IrZr₃(100) surface [I-42m] (13.3 Å thin film) was studied in r2SCAN, where its mean distance to the nearest neighbour equals 2.671 Å, its distance between the film's outermost nuclei equals 12.37 Å and its shortest distance between two atoms equals 2.503 Å. The (11-20) surface of Ge2STe [R3m] (6.0 Å film) was studied in optB86b-vdW, where its calculated band gap equals 0.52 eV. Within AM05, CdCu₂GeSSe₃ [Cm] (remark: doubtful: the gap is so narrow that the bands may be crossed or inverted) is found to have a calculated smallest direct gap of 0.091 eV. Ruddlesden-Popper barium orthostannate(100) surface [I4/mmm] (10.4 Å thin film) was studied in PBEsol, where its calculated band gap equals 1.85 eV. A Ga-on-Mn substitution in MnCaF₆ [Fm-3m] (1-in-4 replacement) was studied in PBEsol (remark: doubtful: two programs disagree under PBEsol), where its substitution energy equals 1.65 eV. Within HSE06, Bi substituting for Nb (site 1 of 2) in NbS3-I [P-1] (1 in 8) (remark: doubtful: it includes the strain energy of another functional's geometry) is found to have a substitution energy of 3.87 eV. Within rev-vdW-DF2, Ga₇P₂As₄Sb [R3m] is found to have a calculated gap between filled and empty levels of 0.000 eV. Within HSE06, InPd₂Np₂(100) surface [P4/mbm] (3.8 Å thin film) (remark: not the ground state) is found to have a work function of 3.12 eV. Within PBEsol, a Cu-on-Ge substitution in a sheet of Ge₂AlTaO₆ (1-in-6 replacement) is found to have a net spin moment of the cell of 0.950 μB and a largest spin moment on one atom of 0.412 μB. The (111) face of Se (selenium) [Pm-3m] (9.7 Å thin film) was studied in PBEsol (remark: doubtful), where its density of states within about 0.2 eV of the Fermi level equals 0.418 states/eV per atom. The (001) surface of PtCu2 [I41/amd] (16.7 Å film) was studied in HSE12s (remark: doubtful: it includes the strain energy of another functional's geometry), where its surface energy equals 1.65 J/m². MnPbMg₂O₆ [R3] was studied in AM05, where its largest spin moment on one atom equals 2.634 μB. Within PBEsol+D3(BJ), ordered SiS₀.₅Se₁.₅ [Cm] is found to have a mean electronic relative permittivity of 4.931 and a long-wavelength refractive index (mean over directions) of 2.221. Neutral antisite Ta on the Ti sublattice (site 2 of 3) in TaTi₅C₅ [P-1] (cell size N_atoms = 33) was studied in WC (remark: doubtful: the average over energy may be far from the value at the Fermi level itself, and can even change the other way), where its density of states within about 0.4 eV of the Fermi level equals 0.367 states/eV per atom. A (110) thin film of CuAgYLa (thickness of about 8 Å, with substitution of the outermost Ag by Au) was studied in HSE06, where its calculated band gap equals 0.00 eV. The (010) surface of Mg2Nb2O7 [C2/m] (13.1 Å film) was studied in PBEsol, where its electron affinity equals 3.48 eV.